Simulation summary

1. ZrGe2 (space group Fddd): r²SCAN shear modulus 87 GPa, Young's modulus 210 GPa
2. SrGaGe (space group P63/mmc): r²SCAN shear modulus 40 GPa, Young's modulus 95 GPa
3. KV3O8 (space group P21/m): r²SCAN+rVV10 shear modulus 22 GPa, Young's modulus 55 GPa
4. CaAc3 (space group P63/mmc): GGA-PBEsol shear modulus 14 GPa, Young's modulus 36 GPa
5. ZrVO4 (space group P2/c): r²SCAN+U shear modulus 100 GPa, Young's modulus 262 GPa
6. LaFeRhSi2 (space group I-4m2): r²SCAN shear modulus 68 GPa, Young's modulus 170 GPa
7. LiGdCu2Sb2 (space group P3m1): r²SCAN shear modulus 45 GPa, Young's modulus 112 GPa
8. Ni3Ir2 (space group R-3m): r²SCAN shear modulus 138 GPa, Young's modulus 352 GPa
9. ScZr30Sn18Si5 (space group R-3m): r²SCAN shear modulus 71 GPa, Young's modulus 176 GPa
10. silicocarnotite-type Ca3Y2Si3O12: r²SCAN shear modulus 55 GPa, Young's modulus 142 GPa
11. La3InTe6 (space group Pnnm): r²SCAN shear modulus 23 GPa, Young's modulus 60 GPa
12. NiAs-type TiSb: r²SCAN shear modulus 47 GPa, Young's modulus 120 GPa